{"compound": "C3 Ga1 Nb4", "space_group": "#194", "method": "r2SCAN, for its lowest face", "surface energy γ [J/m^2]": 2.21, "electron work function [eV]": 3.82}
{"compound": "Hf5 N1 Si3", "space_group": "#193", "method": "r2SCAN, for its lowest face", "surface energy γ [J/m^2]": 2.02, "electron work function [eV]": 3.77}